Relaxed structures from a DFT study of the reaction SiHCl3 → SiHCl2* + Cl* (dissociative adsorption) on bare TiN(100)

They can include metastable forms and reference structures, such as a clean host or a free molecule. Learned potentials proposed many of the starting structures, and made any amorphous part.

A slab (Cl3HN52SiTi52), relaxed in r2SCAN+rVV10 with the first 52 atoms held:
109
Lattice="10.77 0 0 0 10.77 0 0 0 25" pbc="T T F"
N 0 0 6
Ti 2.071 0.414 6
N 4.142 0.828 6
Ti 6.213 1.243 6
N 8.285 1.657 6
Ti 10.356 2.071 6
N 1.657 2.485 6
Ti 3.728 2.9 6
N 5.799 3.314 6
Ti 7.87 3.728 6
N 9.941 4.142 6
Ti 1.243 4.557 6
N 3.314 4.971 6
Ti 5.385 5.385 6
N 7.456 5.799 6
Ti 9.527 6.213 6
N 0.828 6.628 6
Ti 2.9 7.042 6
N 4.971 7.456 6
Ti 7.042 7.87 6
N 9.113 8.285 6
Ti 0.414 8.699 6
N 2.485 9.113 6
Ti 4.557 9.527 6
N 6.628 9.941 6
Ti 8.699 10.356 6
Ti 0 0 8.112
N 2.071 0.414 8.112
Ti 4.142 0.828 8.112
N 6.213 1.243 8.112
Ti 8.285 1.657 8.112
N 10.356 2.071 8.112
Ti 1.657 2.485 8.112
N 3.728 2.9 8.112
Ti 5.799 3.314 8.112
N 7.87 3.728 8.112
Ti 9.941 4.142 8.112
N 1.243 4.557 8.112
Ti 3.314 4.971 8.112
N 5.385 5.385 8.112
Ti 7.456 5.799 8.112
N 9.527 6.213 8.112
Ti 0.828 6.628 8.112
N 2.9 7.042 8.112
Ti 4.971 7.456 8.112
N 7.042 7.87 8.112
Ti 9.113 8.285 8.112
N 0.414 8.699 8.112
Ti 2.485 9.113 8.112
N 4.557 9.527 8.112
Ti 6.628 9.941 8.112
N 8.699 10.356 8.112
N 0 0 10.239
Ti 2.067 0.434 10.232
N 4.14 0.831 10.237
Ti 6.209 1.241 10.212
N 8.287 1.659 10.237
Ti 10.37 2.096 10.236
Ti 3.701 2.912 10.235
N 5.799 3.314 10.238
Ti 7.892 3.733 10.233
N 9.947 4.145 10.245
N 3.309 4.966 10.246
Ti 5.363 5.381 10.233
N 7.455 5.8 10.236
Ti 9.551 6.2 10.232
N 0.833 6.622 10.246
Ti 2.89 7.016 10.233
N 4.969 7.455 10.235
Ti 7.046 7.873 10.213
N 9.115 8.282 10.237
Ti 0.417 8.682 10.233
N 2.485 9.112 10.238
Ti 4.558 9.524 10.212
N 6.627 9.942 10.232
Ti 8.697 10.36 10.213
N 1.653 2.491 10.253
Ti 1.243 4.553 10.289
Ti 4.166 0.825 12.23
Ti 8.281 1.632 12.229
Ti 5.827 3.297 12.23
Ti 7.429 5.816 12.229
Ti 4.974 7.481 12.228
Ti 9.091 8.287 12.229
Ti 2.5 9.139 12.23
Ti 6.628 9.941 12.227
Ti 10.754 10.742 12.233
N 10.339 2.054 12.348
Ti 1.671 2.358 12.313
N 3.748 2.891 12.347
Ti 9.812 4.13 12.298
Ti 3.442 4.99 12.298
N 9.516 6.228 12.347
Ti 0.815 6.741 12.28
N 2.906 7.058 12.347
N 2.08 0.39 12.391
N 6.215 1.234 12.38
N 7.846 3.719 12.386
N 5.41 5.396 12.386
N 7.041 7.879 12.38
N 0.407 8.71 12.402
N 4.564 9.529 12.38
N 8.691 10.353 12.381
N 1.247 4.534 12.566
Si 1.211 4.721 14.274
H 0.913 6.227 14.381
Cl 1.636 2.574 14.877
Cl 9.926 4.356 14.948
Cl 3.25 5.166 14.948

A slab (Cl3HN52SiTi52), relaxed in r2SCAN+rVV10 with the first 52 atoms held:
109
Lattice="10.77 0 0 0 10.77 0 0 0 25" pbc="T T F"
N 0 0 6
Ti 2.071 0.414 6
N 4.142 0.828 6
Ti 6.214 1.243 6
N 8.285 1.657 6
Ti 10.356 2.071 6
N 1.657 2.485 6
Ti 3.728 2.9 6
N 5.799 3.314 6
Ti 7.87 3.728 6
N 9.942 4.142 6
Ti 1.243 4.557 6
N 3.314 4.971 6
Ti 5.385 5.385 6
N 7.456 5.799 6
Ti 9.527 6.214 6
N 0.828 6.628 6
Ti 2.9 7.042 6
N 4.971 7.456 6
Ti 7.042 7.87 6
N 9.113 8.285 6
Ti 0.414 8.699 6
N 2.485 9.113 6
Ti 4.557 9.527 6
N 6.628 9.942 6
Ti 8.699 10.356 6
Ti 0 0 8.112
N 2.071 0.414 8.112
Ti 4.142 0.828 8.112
N 6.214 1.243 8.112
Ti 8.285 1.657 8.112
N 10.356 2.071 8.112
Ti 1.657 2.485 8.112
N 3.728 2.9 8.112
Ti 5.799 3.314 8.112
N 7.87 3.728 8.112
Ti 9.942 4.142 8.112
N 1.243 4.557 8.112
Ti 3.314 4.971 8.112
N 5.385 5.385 8.112
Ti 7.456 5.799 8.112
N 9.527 6.214 8.112
Ti 0.828 6.628 8.112
N 2.9 7.042 8.112
Ti 4.971 7.456 8.112
N 7.042 7.87 8.112
Ti 9.113 8.285 8.112
N 0.414 8.699 8.112
Ti 2.485 9.113 8.112
N 4.557 9.527 8.112
Ti 6.628 9.942 8.112
N 8.699 10.356 8.112
N 0 0 10.241
Ti 2.07 0.416 10.224
N 4.143 0.83 10.242
Ti 6.219 1.251 10.239
N 8.283 1.658 10.237
Ti 10.346 2.07 10.232
N 1.656 2.486 10.243
Ti 3.737 2.901 10.232
N 5.8 3.313 10.237
Ti 7.864 3.72 10.244
N 9.94 4.141 10.24
Ti 1.244 4.556 10.226
N 3.315 4.97 10.241
Ti 5.389 5.377 10.233
N 7.457 5.797 10.241
Ti 9.526 6.21 10.226
N 0.828 6.627 10.241
Ti 2.901 7.042 10.226
N 4.972 7.455 10.241
Ti 7.042 7.869 10.225
N 9.112 8.286 10.242
Ti 0.414 8.697 10.225
N 2.486 9.114 10.24
Ti 4.557 9.53 10.225
N 6.628 9.943 10.242
Ti 8.697 10.364 10.233
Ti 4.14 0.825 12.236
Ti 1.657 2.485 12.236
Ti 9.944 4.147 12.237
Ti 3.309 4.974 12.235
Ti 7.459 5.803 12.237
Ti 0.829 6.63 12.235
Ti 4.971 7.457 12.236
Ti 9.113 8.284 12.236
Ti 2.486 9.112 12.235
Ti 6.626 9.939 12.236
Ti 0.005 10.766 12.234
Ti 8.288 1.655 12.26
Ti 5.795 3.317 12.26
N 2.071 0.414 12.392
N 6.209 1.235 12.383
N 10.363 2.072 12.385
N 3.721 2.899 12.392
N 7.872 3.731 12.39
N 1.243 4.558 12.393
N 5.383 5.392 12.385
N 9.529 6.216 12.389
N 2.899 7.043 12.392
N 7.042 7.871 12.393
N 0.416 8.699 12.392
N 4.556 9.526 12.392
N 8.702 10.349 12.391
Cl 8.386 1.498 15.148
Cl 5.609 3.344 15.146
Cl 8.592 4.821 15.542
Si 7.488 3.16 15.922
H 7.369 2.983 17.372

A slab (Cl3HN52SiTi52), relaxed in r2SCAN+rVV10 with the first 52 atoms held:
109
Lattice="10.77 0 0 0 10.77 0 0 0 25" pbc="T T F"
N 0 0 6
Ti 2.071 0.414 6
N 4.142 0.828 6
Ti 6.213 1.243 6
N 8.285 1.657 6
Ti 10.356 2.071 6
N 1.657 2.485 6
Ti 3.728 2.9 6
N 5.799 3.314 6
Ti 7.87 3.728 6
N 9.941 4.142 6
Ti 1.243 4.557 6
N 3.314 4.971 6
Ti 5.385 5.385 6
N 7.456 5.799 6
Ti 9.527 6.213 6
N 0.828 6.628 6
Ti 2.9 7.042 6
N 4.971 7.456 6
Ti 7.042 7.87 6
N 9.113 8.285 6
Ti 0.414 8.699 6
N 2.485 9.113 6
Ti 4.557 9.527 6
N 6.628 9.941 6
Ti 8.699 10.356 6
Ti 0 0 8.112
N 2.071 0.414 8.112
Ti 4.142 0.828 8.112
N 6.213 1.243 8.112
Ti 8.285 1.657 8.112
N 10.356 2.071 8.112
Ti 1.657 2.485 8.112
N 3.728 2.9 8.112
Ti 5.799 3.314 8.112
N 7.87 3.728 8.112
Ti 9.941 4.142 8.112
N 1.243 4.557 8.112
Ti 3.314 4.971 8.112
N 5.385 5.385 8.112
Ti 7.456 5.799 8.112
N 9.527 6.213 8.112
Ti 0.828 6.628 8.112
N 2.9 7.042 8.112
Ti 4.971 7.456 8.112
N 7.042 7.87 8.112
Ti 9.113 8.285 8.112
N 0.414 8.699 8.112
Ti 2.485 9.113 8.112
N 4.557 9.527 8.112
Ti 6.628 9.941 8.112
N 8.699 10.356 8.112
Ti 2.053 0.414 10.235
N 4.142 0.831 10.243
Ti 6.226 1.27 10.227
N 8.283 1.657 10.23
Ti 10.331 2.069 10.236
N 1.657 2.485 10.244
Ti 3.753 2.904 10.22
Ti 7.862 3.709 10.241
Ti 1.234 4.55 10.232
N 3.314 4.97 10.243
Ti 5.394 5.361 10.224
N 7.46 5.795 10.247
Ti 9.531 6.197 10.235
N 0.828 6.628 10.244
Ti 2.9 7.042 10.23
N 4.973 7.453 10.242
Ti 7.044 7.869 10.225
N 9.113 8.285 10.245
Ti 0.41 8.709 10.236
N 2.483 9.115 10.243
Ti 4.554 9.533 10.223
N 6.628 9.947 10.246
Ti 8.706 10.376 10.237
N 10.766 0.002 10.254
N 5.802 3.314 10.273
N 9.937 4.138 10.256
Ti 4.148 0.836 12.239
Ti 1.659 2.483 12.235
Ti 3.318 4.967 12.24
Ti 7.456 5.794 12.246
Ti 0.83 6.629 12.241
Ti 4.971 7.46 12.233
Ti 9.112 8.282 12.24
Ti 2.488 9.118 12.241
Ti 6.624 9.933 12.237
N 6.205 1.229 12.348
Ti 8.259 1.648 12.327
N 10.371 2.074 12.297
N 3.716 2.898 12.339
N 7.868 3.738 12.324
Ti 9.956 4.152 12.317
N 5.381 5.403 12.338
Ti 0.005 10.768 12.323
N 2.081 0.418 12.37
N 1.254 4.558 12.37
N 9.528 6.218 12.384
N 2.903 7.043 12.384
N 7.039 7.87 12.384
N 0.417 8.694 12.386
N 4.556 9.527 12.384
N 8.69 10.339 12.354
Ti 5.794 3.321 12.476
Si 8.95 1.831 14.844
Cl 5.79 3.367 14.819
Cl 10.639 0.404 14.969
Cl 9.947 3.777 14.963
H 8.527 1.732 16.27

A slab (Cl3HN52SiTi52), relaxed in r2SCAN+rVV10 with the first 52 atoms held:
109
Lattice="10.77 0 0 0 10.77 0 0 0 25" pbc="T T F"
N 0 0 6
Ti 2.071 0.414 6
N 4.142 0.828 6
Ti 6.213 1.243 6
N 8.285 1.657 6
Ti 10.356 2.071 6
N 1.657 2.485 6
Ti 3.728 2.9 6
N 5.799 3.314 6
Ti 7.87 3.728 6
N 9.941 4.142 6
Ti 1.243 4.557 6
N 3.314 4.971 6
Ti 5.385 5.385 6
N 7.456 5.799 6
Ti 9.527 6.213 6
N 0.828 6.628 6
Ti 2.9 7.042 6
N 4.971 7.456 6
Ti 7.042 7.87 6
N 9.113 8.285 6
Ti 0.414 8.699 6
N 2.485 9.113 6
Ti 4.557 9.527 6
N 6.628 9.941 6
Ti 8.699 10.356 6
Ti 0 0 8.112
N 2.071 0.414 8.112
Ti 4.142 0.828 8.112
N 6.213 1.243 8.112
Ti 8.285 1.657 8.112
N 10.356 2.071 8.112
Ti 1.657 2.485 8.112
N 3.728 2.9 8.112
Ti 5.799 3.314 8.112
N 7.87 3.728 8.112
Ti 9.941 4.142 8.112
N 1.243 4.557 8.112
Ti 3.314 4.971 8.112
N 5.385 5.385 8.112
Ti 7.456 5.799 8.112
N 9.527 6.213 8.112
Ti 0.828 6.628 8.112
N 2.9 7.042 8.112
Ti 4.971 7.456 8.112
N 7.042 7.87 8.112
Ti 9.113 8.285 8.112
N 0.414 8.699 8.112
Ti 2.485 9.113 8.112
N 4.557 9.527 8.112
Ti 6.628 9.941 8.112
N 8.699 10.356 8.112
Ti 2.076 0.403 10.235
N 4.143 0.826 10.245
Ti 6.21 1.248 10.233
N 8.282 1.655 10.245
Ti 10.352 2.07 10.226
N 1.663 2.485 10.242
Ti 3.754 2.906 10.22
Ti 7.844 3.722 10.223
N 9.937 4.142 10.241
Ti 1.249 4.56 10.224
N 3.316 4.974 10.247
Ti 5.387 5.381 10.229
N 7.455 5.8 10.248
Ti 9.524 6.213 10.227
N 0.833 6.63 10.244
Ti 2.919 7.06 10.244
N 4.971 7.453 10.232
Ti 7.017 7.873 10.238
N 9.111 8.284 10.245
Ti 0.429 8.702 10.234
Ti 4.563 9.512 10.239
Ti 8.685 10.351 10.237
N 10.767 10.768 10.243
N 5.799 3.313 10.269
N 2.49 9.115 10.253
N 6.625 9.942 10.255
Ti 10.764 0 12.24
Ti 4.146 0.844 12.242
Ti 8.277 1.663 12.245
Ti 1.652 2.482 12.232
Ti 9.948 4.146 12.233
Ti 3.317 4.96 12.246
Ti 7.456 5.789 12.246
Ti 0.832 6.631 12.24
Ti 9.111 8.281 12.24
N 6.215 1.24 12.332
N 3.714 2.897 12.342
N 7.888 3.73 12.338
N 5.385 5.387 12.335
Ti 4.974 7.436 12.337
Ti 2.48 9.127 12.318
N 4.553 9.541 12.302
Ti 6.634 9.942 12.315
N 2.066 0.428 12.37
N 10.355 2.074 12.383
N 1.242 4.555 12.383
N 9.529 6.21 12.385
N 2.889 7.029 12.359
N 7.058 7.863 12.358
N 0.409 8.698 12.385
N 8.704 10.357 12.385
Ti 5.798 3.316 12.476
Cl 5.819 3.342 14.804
Si 4.833 8.188 14.85
Cl 2.873 9.161 14.972
Cl 6.243 9.85 14.967
H 4.918 7.761 16.279

A slab (Cl3HN52SiTi52), relaxed in r2SCAN+rVV10 with the first 52 atoms held:
109
Lattice="10.77 0 0 0 10.77 0 0 0 25" pbc="T T F"
N 0 0 6
Ti 2.071 0.414 6
N 4.142 0.828 6
Ti 6.213 1.243 6
N 8.285 1.657 6
Ti 10.356 2.071 6
N 1.657 2.485 6
Ti 3.728 2.9 6
N 5.799 3.314 6
Ti 7.87 3.728 6
N 9.941 4.142 6
Ti 1.243 4.557 6
N 3.314 4.971 6
Ti 5.385 5.385 6
N 7.456 5.799 6
Ti 9.527 6.213 6
N 0.828 6.628 6
Ti 2.9 7.042 6
N 4.971 7.456 6
Ti 7.042 7.87 6
N 9.113 8.285 6
Ti 0.414 8.699 6
N 2.485 9.113 6
Ti 4.557 9.527 6
N 6.628 9.941 6
Ti 8.699 10.356 6
Ti 0 0 8.112
N 2.071 0.414 8.112
Ti 4.142 0.828 8.112
N 6.213 1.243 8.112
Ti 8.285 1.657 8.112
N 10.356 2.071 8.112
Ti 1.657 2.485 8.112
N 3.728 2.9 8.112
Ti 5.799 3.314 8.112
N 7.87 3.728 8.112
Ti 9.941 4.142 8.112
N 1.243 4.557 8.112
Ti 3.314 4.971 8.112
N 5.385 5.385 8.112
Ti 7.456 5.799 8.112
N 9.527 6.213 8.112
Ti 0.828 6.628 8.112
N 2.9 7.042 8.112
Ti 4.971 7.456 8.112
N 7.042 7.87 8.112
Ti 9.113 8.285 8.112
N 0.414 8.699 8.112
Ti 2.485 9.113 8.112
N 4.557 9.527 8.112
Ti 6.628 9.941 8.112
N 8.699 10.356 8.112
N 10.766 -0.001 10.24
Ti 2.074 0.417 10.227
N 4.145 0.827 10.246
Ti 6.211 1.252 10.229
N 8.28 1.66 10.246
Ti 10.348 2.071 10.225
N 1.661 2.487 10.241
Ti 3.756 2.909 10.222
Ti 7.84 3.736 10.238
N 9.935 4.141 10.244
Ti 1.247 4.557 10.226
N 3.319 4.973 10.249
Ti 5.399 5.385 10.248
Ti 9.51 6.208 10.231
N 0.83 6.628 10.24
Ti 2.923 7.046 10.232
N 4.972 7.452 10.236
Ti 7.016 7.861 10.236
N 9.109 8.283 10.242
Ti 0.419 8.699 10.222
N 2.491 9.115 10.244
Ti 4.576 9.517 10.24
Ti 8.682 10.351 10.235
N 5.8 3.316 10.274
N 7.454 5.8 10.257
N 6.627 9.942 10.253
Ti 10.765 0 12.235
Ti 4.149 0.834 12.244
Ti 8.278 1.664 12.246
Ti 1.652 2.481 12.232
Ti 9.949 4.144 12.236
Ti 3.316 4.962 12.248
Ti 0.833 6.629 12.232
Ti 9.123 8.283 12.235
Ti 2.481 9.12 12.24
N 6.217 1.23 12.33
N 3.707 2.896 12.328
N 5.378 5.38 12.343
Ti 7.467 5.794 12.321
Ti 4.944 7.458 12.344
N 7.058 7.88 12.294
Ti 6.639 9.943 12.315
N 2.069 0.418 12.385
N 10.357 2.072 12.383
N 7.884 3.728 12.363
N 1.242 4.554 12.384
N 9.542 6.215 12.362
N 2.887 7.041 12.381
N 0.415 8.7 12.384
N 4.542 9.537 12.357
N 8.712 10.359 12.371
Ti 5.794 3.313 12.486
Cl 5.68 3.188 14.806
Si 5.74 7.614 14.85
Cl 7.466 6.299 14.963
Cl 6.636 9.609 14.959
H 5.318 7.521 16.281

A slab (Cl3HN52SiTi52), relaxed in r2SCAN+rVV10 with the first 52 atoms held:
109
Lattice="10.77 0 0 0 10.77 0 0 0 25" pbc="T T F"
N 0 0 6
Ti 2.071 0.414 6
N 4.142 0.828 6
Ti 6.214 1.243 6
N 8.285 1.657 6
Ti 10.356 2.071 6
N 1.657 2.485 6
Ti 3.728 2.9 6
N 5.799 3.314 6
Ti 7.87 3.728 6
N 9.942 4.142 6
Ti 1.243 4.557 6
N 3.314 4.971 6
Ti 5.385 5.385 6
N 7.456 5.799 6
Ti 9.527 6.214 6
N 0.828 6.628 6
Ti 2.9 7.042 6
N 4.971 7.456 6
Ti 7.042 7.87 6
N 9.113 8.285 6
Ti 0.414 8.699 6
N 2.485 9.113 6
Ti 4.557 9.527 6
N 6.628 9.942 6
Ti 8.699 10.356 6
Ti 0 0 8.112
N 2.071 0.414 8.112
Ti 4.142 0.828 8.112
N 6.214 1.243 8.112
Ti 8.285 1.657 8.112
N 10.356 2.071 8.112
Ti 1.657 2.485 8.112
N 3.728 2.9 8.112
Ti 5.799 3.314 8.112
N 7.87 3.728 8.112
Ti 9.942 4.142 8.112
N 1.243 4.557 8.112
Ti 3.314 4.971 8.112
N 5.385 5.385 8.112
Ti 7.456 5.799 8.112
N 9.527 6.214 8.112
Ti 0.828 6.628 8.112
N 2.9 7.042 8.112
Ti 4.971 7.456 8.112
N 7.042 7.87 8.112
Ti 9.113 8.285 8.112
N 0.414 8.699 8.112
Ti 2.485 9.113 8.112
N 4.557 9.527 8.112
Ti 6.628 9.942 8.112
N 8.699 10.356 8.112
N 10.767 0.001 10.244
Ti 2.068 0.416 10.229
N 4.143 0.83 10.243
Ti 6.211 1.27 10.224
N 8.283 1.66 10.248
Ti 10.346 2.083 10.235
N 1.658 2.487 10.244
Ti 3.748 2.904 10.225
Ti 7.855 3.746 10.24
Ti 1.232 4.553 10.232
N 3.316 4.971 10.243
Ti 5.407 5.364 10.227
N 7.456 5.799 10.23
Ti 9.508 6.207 10.237
N 0.826 6.625 10.243
Ti 2.903 7.042 10.223
N 4.975 7.452 10.245
Ti 7.058 7.851 10.236
Ti 0.401 8.693 10.234
N 2.485 9.113 10.241
Ti 4.562 9.533 10.224
N 6.631 9.943 10.244
Ti 8.7 10.342 10.234
N 5.801 3.315 10.273
N 9.935 4.143 10.255
N 9.113 8.28 10.254
Ti 10.766 0.002 12.241
Ti 4.148 0.832 12.241
Ti 8.279 1.662 12.246
Ti 1.652 2.484 12.238
Ti 3.321 4.967 12.239
Ti 0.84 6.627 12.238
Ti 4.962 7.464 12.237
Ti 2.485 9.115 12.236
Ti 6.634 9.935 12.236
N 6.215 1.227 12.338
N 3.715 2.896 12.342
N 7.871 3.718 12.324
Ti 9.955 4.141 12.317
N 5.371 5.395 12.347
Ti 7.428 5.799 12.327
N 9.544 6.216 12.297
Ti 9.122 8.285 12.323
N 2.072 0.415 12.384
N 10.358 2.066 12.384
N 1.252 4.557 12.37
N 2.902 7.044 12.383
N 7.028 7.881 12.354
N 0.427 8.701 12.372
N 4.557 9.529 12.384
N 8.698 10.359 12.383
Ti 5.797 3.308 12.477
Cl 5.807 3.266 14.82
Si 8.137 5.892 14.843
Cl 9.805 4.478 14.964
Cl 9.154 7.856 14.971
H 7.707 5.821 16.268
